Crystal & Symmetry & Method & Density [g/cm³] & Energy above competing phases [meV/atom] & Cohesive energy [eV/atom] \\
\hline
Au(SO2)(AsF6) & P21/c & r2SCAN meta-GGA & 4.13 & 117 & 3.48 \\